Experiment gives LiMgBi (F-43m) a band gap of 0.4 eV (antifluorite type). Calculations on half-Heusler LiMgBi with DD-r²SCANH yield a calculated energy band gap of 1.4 eV.

With GGA-PBEsol, we obtain for K substituting for Cs in CsAgCl3 (I4/mmm) (1 in 6) a substitution energy of 0.4 eV.

With GGA-PBEsol, we obtain for the (001) surface of BaTiS4 (C2/c) (5.6 Å film) an E$_{surf}$ of 0.3 J m⁻².

With LDA, we obtain for ZrTi$_2$N$_4$ (Cmcm) an electronic density of states near the Fermi level (within about 0.4 eV) of 0.104 states/eV per atom.

Calculations on the (001) surface of NiV$_2$O$_6$ (nickel metavanadate) (C2/c) (8.0 Å slab) with r²SCAN+rVV10 yield a VBM depth below vacuum of 8.0 eV.

With r²SCAN+rVV10, we obtain for SnPb$_5$Se$_8$ (C2/m) a formation energy from the elements of -0.5 eV atom⁻¹.

With r²SCAN, we obtain for Mg substituting for In in Ag4InBi (F-43m) (1 in 4) (remark: doubtful) a substitution energy of -0.3 eV.

Calculations on silicon at the carbon position (site 3 of 3) in Ti$_5$RuAlC$_3$ (R3m) (1/12 substitution) with GGA-PBEsol yield a substitution energy of 3.5 eV.